Computed values

At the r²SCAN+U level, Ruddlesden-Popper Fe3Sr4O10 shows a log moment slope with log volume of 0.22 and a hydrostatic bulk modulus of 145 GPa.
At the DFT-r2SCAN level, CsNpP2O8 (#147) shows a formation energy of -2.69 eV per atom.
At the DFT-r2SCAN level, Nb14WGe (Cmmm) shows a unscreened plasma energy of free electrons of 4.97 eV, a least unscreened plasma energy over polarisations of 4.06 eV, a lowest plasmon of 21.39 eV, a plasmonic quality −ε1/ε2 at 633 nm of 0.24, a sunlight absorbed by an opaque piece of 33 % and a daylight through a 10 nm film of 19 %.
According to DFT-r2SCAN, Zn4Pt3MgSr2 (#115) has a plasma frequency of 4.16 eV, a rms Fermi velocity of 5.58 ×10⁵ m/s, a resistivity times mean free path of 16.9 ×10⁻¹⁶ Ω m², a lowest plasma frequency of 3.79 eV, a highest plasma frequency of 4.33 eV and a resistivity times mean free path along best axis of 15.6 ×10⁻¹⁶ Ω m².